DFT (PBEsol) run on CsK2InCl6 [R3], neutral In vacancy, 40-atom cell, from the pure elements finished: defect formation enthalpy ΔHf = 7.04 eV
r2SCAN+D3(BJ) run on TaOCl2Br [C2/m], neutral Ta vacancy, 30-atom cell, from the pure elements finished: defect formation enthalpy ΔHf = 11.51 eV
DFT (r2SCAN) run on tetragonal Sc-Hf-Pt compound ScHf3Pt12 [P4/mmm, No. 123], neutral hafnium antisite on the platinum site (site 1 of 5), 32-atom host supercell, chemical potentials taken from the elemental phases finished: defect formation enthalpy ΔHf = 1.14 eV
DFT (PBEsol) run on Y2Ge3 [Immm], neutral Y interstitial, 25-atom cell, Y-rich finished: defect formation enthalpy ΔHf = 1.50 eV
DFT-LDA run on Y3RhZn2 [P4/mmm], neutral Y vacancy (14-fold site), 24-atom cell, from the pure elements (remark: doubtful: it includes the strain energy of another functional's geometry) finished: defect formation enthalpy ΔHf = 2.79 eV
hybrid DFT (HSE06) run on tetragonal calcium nickel copper silicide (CaNiCuSi2) [I-4m2, No. 119], neutral nitrogen interstitial, 25-atom host supercell, chemical potentials taken from the elemental phases (remark: doubtful: it includes the strain energy of another functional's geometry) finished: defect formation enthalpy ΔHf = -0.77 eV
DFT (r2SCAN) run on Mg2RhBiO6 [R3], neutral Bi-on-Mg antisite (site 2 of 2), 40-atom cell, from the pure elements finished: defect formation enthalpy ΔHf = 4.84 eV
DFT (r2SCAN) run on monoclinic ordered Ga0.5Al1.5NAs [Pm, No. 6], neutral gallium vacancy, 32-atom host supercell, chemical potentials taken from the elemental phases finished: defect formation enthalpy ΔHf = 2.91 eV
BEEF-vdW run on tetragonal gold gallium telluride (AuGaTe2) [I-42d, No. 122], neutral oxygen interstitial, 32-atom host supercell, chemical potentials taken from the elemental phases (remark: doubtful: it includes the strain energy of another functional's geometry) finished: defect formation enthalpy ΔHf = -0.90 eV
vdW-DF run on tetragonal La-Pd-In compound La2Pd2In [P4/mbm, No. 127], neutral palladium antisite on the indium site, 30-atom host supercell, chemical potentials taken from the elemental phases (remark: doubtful: it includes the strain energy of another functional's geometry) finished: defect formation enthalpy ΔHf = -0.22 eV
DFT (PBEsol) run on AlB2-type B2V, neutral carbon interstitial, B-rich environment, 24 atoms per supercell finished: defect formation enthalpy ΔHf = 5.85 eV
DFT (r2SCAN) run on orthorhombic Au-Ag-Cu compound Au6Ag5Cu [Immm, No. 71], neutral gold vacancy (next to 6 Ag, 4 Au and 2 Cu), 36-atom host supercell, chemical potentials taken from the elemental phases finished: defect formation enthalpy ΔHf = 0.95 eV
DFT (r2SCAN) run on La2Cr2C3 [C2/m], neutral La vacancy, 28-atom cell, from the pure elements finished: defect formation enthalpy ΔHf = 2.47 eV
DFT (PBEsol) run on monoclinic ordered AlP0.25As0.375Sb0.375 [Cm, No. 8], neutral aluminum vacancy (site 1 of 8), 32-atom host supercell, chemical potentials taken from the elemental phases finished: defect formation enthalpy ΔHf = 2.61 eV
PBEsol+D3(BJ) run on monoclinic CdGeO5Sn [C2/c, No. 15], neutral oxygen vacancy (site 1 of 3), 32-atom host supercell, chemical potentials taken from the elemental phases (remark: doubtful: it includes the strain energy of another functional's geometry) finished: defect formation enthalpy ΔHf = 3.43 eV
MS0 run on tetragonal ordered BaAl2Si1.5Ge0.5 [P-4m2, No. 115], neutral aluminum vacancy (site 1 of 3), 30-atom host supercell, chemical potentials taken from the elemental phases (remark: doubtful: it includes the strain energy of another functional's geometry) finished: defect formation enthalpy ΔHf = -0.34 eV
r2SCAN+rVV10 run on trigonal lithium thallium gallium fluoride (LiTl2GaF6) [P-3m1, No. 164], neutral fluorine vacancy, 30-atom host supercell, chemical potentials taken from the elemental phases finished: defect formation enthalpy ΔHf = 5.72 eV
DFT (PBEsol) run on hexagonal rubidium sodium phosphide (Rb2NaP) [P6_3/mmc, No. 194], neutral phosphorus vacancy, 32-atom host supercell, chemical potentials taken from the elemental phases finished: defect formation enthalpy ΔHf = 2.34 eV
r2SCAN+rVV10 run on Ca2FeIrO6 [C2/m], neutral Fe vacancy, 40-atom cell, from the pure elements (remark: not the ground state) finished: defect formation enthalpy ΔHf = 4.80 eV
hybrid DFT (HSE06) run on tetragonal GeSiW [I4mm, No. 107], neutral oxygen interstitial, 36-atom host supercell, chemical potentials taken from the elemental phases (remark: doubtful: it includes the strain energy of another functional's geometry) finished: defect formation enthalpy ΔHf = 1.89 eV
DFT (PBEsol) run on trigonal Sc-Ir-Ga compound Sc3Ir2Ga3 [P31m, No. 157], neutral iridium antisite on the gallium site, 24-atom host supercell, chemical potentials taken from the elemental phases finished: defect formation enthalpy ΔHf = 0.37 eV
GAM run on Sr2PdNi3Sn4 [P-4m2], neutral Ni-on-Sn antisite (site 3 of 3), 30-atom cell, from the pure elements (remark: doubtful: it includes the strain energy of another functional's geometry) finished: defect formation enthalpy ΔHf = 1.15 eV
hybrid DFT (HSE06) run on monoclinic Sr-Ag-In compound Sr6AgIn [C2/m, No. 12], neutral strontium vacancy (13-fold site), 32-atom host supercell, chemical potentials taken from the elemental phases (remark: doubtful: it includes the strain energy of another functional's geometry) finished: defect formation enthalpy ΔHf = 1.58 eV
GAM run on trigonal GeS2Se4Sn2 [P3m1, No. 156], neutral fluorine interstitial, 36-atom host supercell, chemical potentials taken from the elemental phases (remark: doubtful: it includes the strain energy of another functional's geometry) finished: defect formation enthalpy ΔHf = -2.89 eV